- monoclinic CdSiO₃, +2% uniaxial strain along [010], other dimensions held: PET-OMat-S+D3(BJ) (machine-learned potential) strain-induced change in total energy 3.170 meV atom⁻¹, uniaxial tensile stress (negative in compression) 3.745 GPa
- Pb5SnZnSe7 (R3m), +1% uniaxial strain along [0001]: GFN1-xTB (tight binding) strain-induced change in total energy 0.289 meV atom⁻¹, uniaxial tensile stress (negative in compression) 0.361 GPa
- Cr₃Ge (Fm3̄m), -1% biaxial strain in the (111) plane: DFT-LDA (remark: doubtful) strain-induced change in total energy 3.211 meV atom⁻¹, average of the two in-plane principal stresses (tension taken as positive) -4.576 GPa
- orthorhombic perovskite SrMoO₃ (Imma), +1.5% uniaxial strain along [001], other dimensions held: r2SCAN meta-GGA strain-induced change in total energy 2.438 meV atom⁻¹, uniaxial tensile stress (negative in compression) 4.434 GPa